Calculated properties

amorphous Ga2O3
functional: r2SCAN meta-GGA
remark: a learned potential made the glass
high-frequency relative permittivity (ε∞): 3.55
density: 5.26 g/cm³

amorphous In-Ga-Sn-Zn oxide (In:Ga:Sn:Zn = 2:1:1:2)
functional: DD-PBE0
remark: a learned potential made the glass; not checked against measurements
high-frequency relative permittivity (ε∞): 3.86

α-cristobalite SiO2(101) surface with 4.9 single silanol groups per nm²
functional: r2SCAN on r2SCAN+rVV10 geometries
out-of-plane ε∞ in the middle of a thin slab: 2.2

hydroxylated wurtzite ZnO(0001), with 5.6 bridging OH per nm²
functional: r2SCAN on r2SCAN+rVV10 geometries
remark: the slab has an unscreened polarization field
out-of-plane ε∞ in the middle of a thin slab: 4.6

GaN(0001), with H on three in four of the top Ga atoms
functional: r2SCAN on r2SCAN+rVV10 geometries
remark: the slab has an unscreened polarization field
out-of-plane ε∞ in the middle of a thin slab: 5.5

hydroxylated MgO(111) (13.1 bridging OH/nm²)
functional: r2SCAN on r2SCAN+rVV10 geometries
out-of-plane ε∞ in the middle of a thin slab: 2.9

amorphous oxide of gallium and zinc, metal atomic ratio 2:1
functional: r2SCAN meta-GGA
remark: a learned potential made the glass
high-frequency relative permittivity (ε∞): 3.55
density: 5.08 g/cm³

(OH + H)/Ge(100)-(2×1) (one pair per dimer, all OH on one side of the row)
functional: r2SCAN on r2SCAN+rVV10 geometries
out-of-plane ε∞ in the middle of a thin slab: 13.7

aminated monoclinic HfO2(001), with 3.8 bridging NH2 and 3.8 bridging OH per nm²
functional: r2SCAN on r2SCAN+rVV10 geometries
remark: the surface is metastable, as it has a lower form
out-of-plane ε∞ in the middle of a thin slab: 4.3

amorphous In2O3
functional: DD-PBE0
remark: a learned potential made the glass
high-frequency relative permittivity (ε∞): 4.11